Simulation summary

According to DFT (r2SCAN), orthorhombic Au5Bi (Cmmm) has a Re εr at 633 nm wavelength of -19 and an imaginary part of the relative permittivity at 633 nm of 25.